First-principles data

Ga-Zn-O in the amorphous phase (Ga:Zn at. ratio 5:1), O atom (bonded to 2 Ga and 1 Zn; 2.89 Å from the defect) at interstitial H (charge +1; as a hydroxyl; nearest metals Ga at 2.3 Å, Ga at 2.8 Å, Ga at 2.9 Å, Zn at 2.9 Å and Ga at 3.1 Å) / r2SCAN (remark: not checked against measurements; a learned potential made the glass; without the cell's charged background, about 0.2 eV higher per unit of positive charge; with the core hole its sign may differ) / O 1s binding energy shift in the initial-state approximation, relative to the O mean in the pristine film: 0.45 eV / O 1s BE shift (initial state only, same atom, defective minus pristine): 0.09 eV
amorphous InGaZnO4 of low density (5.53 g/cm³), O atom (bonded to 2 In and 1 Ga; 3.90 Å from the defect) at interstitial H (charge -1; as H on metal; nearest metals Ga at 1.5 Å, Ga at 2.7 Å, Ga at 2.8 Å, Ga at 3.2 Å and Zn at 3.3 Å) / r2SCAN (remark: not checked against measurements; a learned potential made the glass; usually not the lowest form at this charge; includes a lasting rearrangement of the glass; without the cell's charged background, about 0.2 eV higher per unit of positive charge; with the core hole its sign may differ) / O 1s binding energy shift in the initial-state approximation, relative to the O mean in the pristine film: -0.27 eV / O 1s BE shift (initial state only, same atom, defective minus pristine): 0.15 eV
amorphous Ga-Zn oxide (Ga:Zn = 2:1), O atom (bonded to 3 Zn; to 1 Ga and 3 Zn without the defect; 2.87 Å from the defect) at an O vacancy with one H 3.0 Å away (charge -1; as H on metal; the missing O was bonded to 2 Ga and 2 Zn; the metals nearest to the vacant site are Ga at 1.1 Å, Ga at 1.7 Å, Zn at 2.5 Å, Ga at 3.2 Å and Zn at 3.4 Å) / r2SCAN (remark: not checked against measurements; a learned potential made the glass; metals trap two of the electrons; includes a lasting rearrangement of the glass; without the cell's charged background, about 0.2 eV higher per unit of positive charge; with the core hole its sign may differ) / O 1s binding energy shift in the initial-state approximation, relative to the O mean in the pristine film: -1.18 eV / O 1s BE shift (initial state only, same atom, defective minus pristine): -0.56 eV
amorphous phase of In-Ga-Zn-O with 1:1:4 cation stoichiometry, O atom (bonded to 1 In and 3 Zn; to 2 In and 2 Zn without the defect; 3.28 Å from the defect) at an O vacancy (charge +2; the missing O was bonded to 2 In and 2 Zn; nearest metals Zn at 2.2 Å, Zn at 2.2 Å, Ga at 2.7 Å, In at 2.8 Å and In at 2.9 Å) / r2SCAN (remark: not checked against measurements; a learned potential made the glass; without the cell's charged background, about 0.2 eV higher per unit of positive charge; with the core hole its sign may differ) / O 1s binding energy shift in the initial-state approximation, relative to the O mean in the pristine film: -0.39 eV / O 1s BE shift (initial state only, same atom, defective minus pristine): -0.04 eV
In-Zn-O in the amorphous phase (In:Zn at. ratio 2:1), O atom (bonded to 3 In; to 4 In without the defect; 2.47 Å from the defect) at an O vacancy holding two H (charge +2; as one H on metal and a hydroxyl; the missing O was bonded to 4 In; nearest metals In at 2.1 Å, In at 2.3 Å, In at 2.3 Å, In at 2.7 Å and Zn at 3.7 Å) / r2SCAN (remark: not checked against measurements; a learned potential made the glass; without the cell's charged background, about 0.2 eV higher per unit of positive charge; with the core hole its sign may differ) / O 1s binding energy shift in the initial-state approximation, relative to the O mean in the pristine film: -0.25 eV / O 1s BE shift (initial state only, same atom, defective minus pristine): 0.23 eV
In-Zn-O in the amorphous phase (In:Zn at. ratio 5:1), O atom (bonded to 1 In and 2 Zn; 1.98 Å from the defect) at interstitial H (charge +1; as a hydroxyl; nearest metals Zn at 2.5 Å, In at 2.6 Å, In at 2.7 Å, In at 2.9 Å and In at 3.1 Å) / r2SCAN (remark: not checked against measurements; a learned potential made the glass; without the cell's charged background, about 0.2 eV higher per unit of positive charge; with the core hole its sign may differ) / O 1s binding energy shift in the initial-state approximation, relative to the O mean in the pristine film: -0.32 eV / O 1s BE shift (initial state only, same atom, defective minus pristine): -0.02 eV
amorphous In-Ga-Zn oxide (In:Ga:Zn = 2:1:3), O atom (bonded to 3 In and 1 Zn; 2.71 Å from the defect) at an O vacancy (charge +2; the missing O was bonded to 2 In and 2 Zn; nearest metals Zn at 1.8 Å, In at 2.6 Å, Zn at 2.6 Å, In at 2.7 Å and In at 3.4 Å) / r2SCAN (remark: not checked against measurements; a learned potential made the glass; includes a lasting rearrangement of the glass; without the cell's charged background, about 0.2 eV higher per unit of positive charge; with the core hole its sign may differ) / O 1s binding energy shift in the initial-state approximation, relative to the O mean in the pristine film: -0.26 eV / O 1s BE shift (initial state only, same atom, defective minus pristine): -0.48 eV
amorphous phase of In-Ga-Zn-O with 2:3:1 cation stoichiometry, O atom (bonded to 2 In and 1 Ga; 2.79 Å from the defect) at an O vacancy with one H 2.6 Å away (charge -1; as H on metal; the missing O was bonded to 3 In; the metals nearest to the vacant site are In at 1.5 Å, In at 2.0 Å, In at 2.3 Å, Ga at 3.1 Å and Zn at 3.2 Å) / r2SCAN (remark: not checked against measurements; a learned potential made the glass; metals trap two of the electrons, and in HSE06 such forms are almost never as stable as charge +1; without the cell's charged background, about 0.2 eV higher per unit of positive charge; with the core hole its sign may differ) / O 1s binding energy shift in the initial-state approximation, relative to the O mean in the pristine film: -0.42 eV / O 1s BE shift (initial state only, same atom, defective minus pristine): -0.07 eV
amorphous In2O3 (a-In2O3), O atom (bonded to 4 In; 2.62 Å from the defect) at an O vacancy holding one H (charge +1; as H on metal; the missing O was bonded to 4 In; nearest metals In at 2.1 Å, In at 2.1 Å, In at 2.4 Å, In at 2.5 Å and In at 3.5 Å) / r2SCAN (remark: not checked against measurements; a learned potential made the glass; without the cell's charged background, about 0.2 eV higher per unit of positive charge; with the core hole its sign may differ) / O 1s binding energy shift in the initial-state approximation, relative to the O mean in the pristine film: 0.91 eV / O 1s BE shift (initial state only, same atom, defective minus pristine): 0.32 eV
amorphous phase of In-Ga-Zn-O with 3:1:1 cation stoichiometry, O atom (bonded to 2 In and 2 Zn; 2.75 Å from the defect) at interstitial H (charge -1; as H on metal; nearest metals Zn at 1.6 Å, In at 1.9 Å, In at 3.0 Å, In at 3.4 Å and In at 3.5 Å) / r2SCAN (remark: not checked against measurements; a learned potential made the glass; usually not the lowest form at this charge; without the cell's charged background, about 0.2 eV higher per unit of positive charge; with the core hole its sign may differ) / O 1s binding energy shift in the initial-state approximation, relative to the O mean in the pristine film: 0.37 eV / O 1s BE shift (initial state only, same atom, defective minus pristine): 0.02 eV
In-Ga-O in the amorphous phase (In:Ga at. ratio 3:1), O atom (bonded to 2 In and 1 Ga; 3.19 Å from the defect) at an O vacancy holding two H (charge 0; as two H on metals; the missing O was bonded to 2 In and 2 Ga; nearest metals Ga at 1.8 Å, In at 2.3 Å, Ga at 2.5 Å, In at 2.6 Å and Ga at 3.5 Å) / r2SCAN (remark: not checked against measurements; a learned potential made the glass; with the core hole its sign may differ) / O 1s binding energy shift in the initial-state approximation, relative to the O mean in the pristine film: -0.05 eV / O 1s BE shift (initial state only, same atom, defective minus pristine): 0.08 eV
Ga-Zn-O in the amorphous phase (Ga:Zn at. ratio 1:2), O atom (bonded to 1 Ga and 2 Zn; 1.84 Å from the defect) at interstitial H (charge +1; as a hydroxyl; nearest metals Zn at 2.4 Å, Zn at 2.4 Å, Zn at 2.4 Å, Ga at 2.6 Å and Zn at 2.8 Å) / r2SCAN (remark: not checked against measurements; a learned potential made the glass; includes a lasting rearrangement of the glass; without the cell's charged background, about 0.2 eV higher per unit of positive charge; with the core hole its sign may differ) / O 1s binding energy shift in the initial-state approximation, relative to the O mean in the pristine film: -0.40 eV / O 1s BE shift (initial state only, same atom, defective minus pristine): 0.12 eV